formula, symmetry, case, method, result
Mg₂Ni₃In, #194, "neutral indium-site vacancy (V_In), 36 atoms/cell", r2SCAN+rVV10, density of electronic states g(E) within roughly 0.4 eV on either side of the Fermi level 0.756 states/eV per atom
Hf3InN2, P63/mmc, "Bi substituting for In, 1 in 6", MS-PBEl, density of electronic states g(E) within roughly 0.4 eV on either side of the Fermi level 0.333 states/eV per atom
SrCaPtAl, #160, -, r2SCAN+SOC, density of electronic states g(E) within roughly 0.4 eV on either side of the Fermi level 0.721 states/eV per atom
MnAu₈Cu₂, #12, -, HSE06 hybrid DFT, density of electronic states g(E) within roughly 0.4 eV on either side of the Fermi level 0.239 states/eV per atom; spin polarisation near the Fermi level -2.30 %; largest local spin magnetic moment μ_spin 4.493 μ_B
2H-niobium disulphide, -, -, HSE12s, density of electronic states g(E) within roughly 0.4 eV on either side of the Fermi level 0.627 states/eV per atom
TaW₂SnS₈, #8, -, mBEEF, density of electronic states g(E) within roughly 0.4 eV on either side of the Fermi level 0.258 states/eV per atom
Mg5Pt6Al, Immm, -, HSE06 hybrid DFT, density of electronic states g(E) within roughly 0.4 eV on either side of the Fermi level 0.186 states/eV per atom
Mg2Sc2Ag3, R-3m, -, HSE06 hybrid DFT, density of electronic states g(E) within roughly 0.4 eV on either side of the Fermi level 0.455 states/eV per atom
Mn₅Ni, #189, -, DFT-LDA, density of electronic states g(E) within roughly 0.4 eV on either side of the Fermi level 1.278 states/eV per atom
MgZr4Cu, P4/mmm, "neutral Zr-on-Cu antisite, 24-atom cell", r2SCAN-L, density of electronic states g(E) within roughly 0.4 eV on either side of the Fermi level 1.028 states/eV per atom
La₂Zn₅Al₃, #115, "neutral lanthanum-site vacancy (V_La), 40 atoms/cell", r2SCAN meta-GGA, density of electronic states g(E) within roughly 0.4 eV on either side of the Fermi level 0.425 states/eV per atom
YZn₂Al₂, #139, "gallium on the aluminum site (Ga_Al), 1/10 substitution", HSEsol, density of electronic states g(E) within roughly 0.4 eV on either side of the Fermi level 0.218 states/eV per atom
In₅AlAs₃Sb₃, #38, -, PBEsol+D3(BJ), density of electronic states g(E) within roughly 0.4 eV on either side of the Fermi level 0.378 states/eV per atom
A15 Mo3Al, Pm-3n, -, DFT (PBEsol), density of electronic states g(E) within roughly 0.4 eV on either side of the Fermi level 0.435 states/eV per atom
CaZn₁₁, #141, "neutral zinc-site vacancy (V_Zn) (site 1 of 3), 24 atoms/cell", r2SCAN+D3(BJ)-ATM, density of electronic states g(E) within roughly 0.4 eV on either side of the Fermi level 0.213 states/eV per atom
Ta2NbC3, P-3m1, "neutral Nb vacancy, 48-atom cell", SG4, density of electronic states g(E) within roughly 0.4 eV on either side of the Fermi level 0.308 states/eV per atom